Simulation summary

Ir₄MgYZr₂ in R3̄m by r2SCAN meta-GGA → ΔH_f -0.81 eV/atom
Sc3BO6 in Cmc21 by r2SCAN meta-GGA → hole effective mass along c 0.68 m_e, m_h* (∥ b) 8.3 m_e, hole effective mass along a 11 m_e
Cu₂KNbS₄ in Ama2 by r2SCAN meta-GGA → K 3p orbital occupancy per atom 6.0, band center ε_3p − E_VBM of occupied K states -13.99 eV, Cu 3d orbital occupancy per atom 9.6, band center ε_3d − E_VBM of occupied Cu states -2.17 eV, Nb 4d orbital occupancy per atom 4.1, S 3p orbital occupancy per atom 4.7
NbHTeSe in R3m by r²SCAN+rVV10 → calculated min. direct gap 1.75 eV, calculated SOC-corrected band gap 1.17 eV